First-principles data

rev-vdW-DF2//r²SCAN+rVV10 predicts that the reaction O-[C4H12NSi]* + Hf(MeCp)2Me2 → O-Hf(MeCp)2Me* + [C4H12NSi]Me (Hf(MeCp)2Me2 = dimethylbis(methylcyclopentadienyl)hafnium) at a full inhibitor layer of bis(dimethylamino)dimethylsilane (bound by SiMe2(NMe2)2 + H* → SiC4H12N* + C2H7N; 1.7 per nm²), less one molecule per cell, on a-HfO2 (6.7 OH/nm²) (1.19 nm² cell) (remark: not checked against measurements; an unconfirmed saddle; one patch of a glass that a learned potential made; other bonds change too) has a transition-state energy (relative to the separated reactants) of 1.73 eV and an activation barrier (from the adsorbed state) of 2.89 eV.

DLPNO-CCSD(T)/CBS//B3LYP-D4 plus ωB97M-V/SMD solvation with no outer waters gives the complexation equilibrium [Pb(H2O)6]²⁺ + C2O4²⁻ ⇌ [Pb(C2O4)(H2O)2] + 4 H2O in water (ligand, in any protonation state: oxalate) (remark: the same calculation in ωB97M-V/SMD missed its lab check; the method's mean absolute error on like measurements is 9.5 log units) a log10 of the binding constant at 25 °C of 19.2.

RPBE//rev-vdW-DF2 predicts that splitting of Ru(CH3)(CO)* into co-products Ru(CH3)* and CO* on the (0001) face of ruthenium has an activation barrier from the adsorbed reactant of 0.28 eV.

ωB97M-V//r²SCAN+rVV10 predicts that the reaction [CH3O3S]* + Ru(tmm)(CO)3 → [CH3O3S]Ru(tmm)(CO)2* + CO (Ru(tmm)(CO)3 = tricarbonyl(trimethylenemethane)ruthenium) at a full inhibitor layer of methanesulfonic acid (bound by MeSO3H + OH* → CH3SO3* + H2O; 3.4 per nm²), less one molecule per cell, on a-SiO2 (4.1 OH/nm²) (1.45 nm² cell) (remark: not checked against measurements; one patch of a glass that a learned potential made; the slab has a lower form) has a reaction energy (from the separated reactants to the adsorbed products) of 0.57 eV and a reaction energy (from the separated reactants to the separated products) of 0.87 eV.